{"compound": "HfO2", "space_group": "Pca21", "system": "Si on Hf's site next to Ti on Hf's site, charge +1, spin 1/2, about C1 symmetry, nucleus: O with 1 Si at 1.86 Å and 2 Hf at 2.08 to 2.21 Å, 2.27 Å from the atom with the most spin", "method": "r²SCAN on HSE06 geometries", "remark": "a lower, rearranged state exists; the electron may be partly the host's own", "¹⁷O quadrupole coupling constant [MHz]": -2.88, "local spin population from Voronoi analysis [electrons]": 0.237}
{"compound": "corundum (alumina)", "system": "complex of a zinc-for-aluminum substitution and a carbon-for-aluminum substitution (Zn_Al–C_Al), charge +2, spin 1, about C1 symmetry, nucleus: O with 4 Al at 1.88 to 2.05 Å, 4.48 Å from the atom with the most spin", "method": "HSE06 hybrid DFT", "remark": "the sign means little, as η is near 1", "¹⁷O quadrupole coupling constant [MHz]": -1.25, "asymmetry parameter of the electric-field-gradient (EFG) tensor": 0.90}
{"compound": "hafnon (hafnium silicate)", "system": "nickel-for-hafnium substitution (Ni_Hf), charge -2, spin 1, about C2v symmetry, nucleus: O with 1 Si at 1.61 Å, 1 Ni at 2.07 Å and 1 Hf at 2.18 Å, 2.07 Å from the atom with the most spin, mean of 2 alike", "method": "r²SCAN on HSE06 geometries", "¹⁷O quadrupole coupling constant [MHz]": 3.00, "local spin population from Voronoi analysis [electrons]": 0.034}
{"compound": "monoclinic ZrO2", "space_group": "P21/c", "system": "Ca on Zr's site next to Si on Zr's site, charge -1, spin 1/2, about C1 symmetry, nucleus: O with 3 Zr at 2.03 to 2.14 Å, 2.73 Å from the atom with the most spin", "method": "r²SCAN on HSE06 geometries", "remark": "this charge is never the stable one", "¹⁷O quadrupole coupling constant [MHz]": -0.38, "local spin population from Voronoi analysis [electrons]": 0.035}
{"compound": "ordered Hf0.5Zr0.5O2", "space_group": "Pc, No. 7", "system": "complex of an interstitial hydrogen atom and an yttrium-for-hafnium substitution (H_i–Y_Hf), polar orthorhombic phase, Hf and Zr in alternate (001) planes, charge +1, spin 1/2, about C1 symmetry, nucleus: O with 2 Zr at 2.11 to 2.16 Å, 1 O at 2.34 Å and 1 Y at 2.38 Å, with the most spin", "method": "r²SCAN on HSE06 geometries", "¹⁷O quadrupole coupling constant [MHz]": -8.80, "local spin population from Voronoi analysis [electrons]": 0.537}
{"compound": "argutite (germanium dioxide)", "system": "gallium-for-germanium substitution (Ga_Ge), charge 0, spin 1/2, about Cs symmetry, nucleus: O with 3 Ge at 1.87 to 1.93 Å, 2.6 Å from the atom with the most spin, mean of 2 alike", "method": "r²SCAN on HSE06 geometries", "¹⁷O quadrupole coupling constant [MHz]": 7.18, "local spin population from Voronoi analysis [electrons]": 0.033}
{"compound": "zincite (zinc oxide)", "system": "complex of a tin-for-zinc substitution and a copper-for-zinc substitution (Sn_Zn–Cu_Zn), charge +2, spin 1/2, about C1 symmetry, nucleus: O with 1 Cu at 1.90 Å and 3 Zn at 1.97 to 2.00 Å, 1.9 Å from the atom with the most spin", "method": "r²SCAN on HSE06 geometries", "¹⁷O quadrupole coupling constant [MHz]": -1.42, "local spin population from Voronoi analysis [electrons]": 0.073}
{"compound": "cubic yttrium oxide", "space_group": "Ia-3, No. 206", "system": "complex of a missing oxygen atom and a zirconium-for-yttrium substitution (v_O–Zr_Y), charge 0, spin 1/2, on the Y site with 6 O at a mean 2.28 Å, about C1 symmetry, nucleus: O with 1 Zr at 2.14 Å and 3 Y at 2.24 to 2.30 Å, 2.14 Å from the atom with the most spin", "method": "r²SCAN on HSE06 geometries", "remark": "the sign means little, as η is near 1", "¹⁷O quadrupole coupling constant [MHz]": -1.32}